First-principles data

DFT-r2SCAN run on Sc2Ni2Sn in P4/mbm, neutral Sc vacancy, Sc-rich (remark: ends as Ni on Sc's site beside a vacancy of Ni) finished: unrelaxed formation energy E_f = 3.59 eV, ΔM_tot = 0.0 μB
DFT-r2SCAN run on La₆Mg₂₃P in Fm3̄m, neutral lanthanum vacancy (V_{La}), La-rich finished: unrelaxed formation energy E_f = 3.02 eV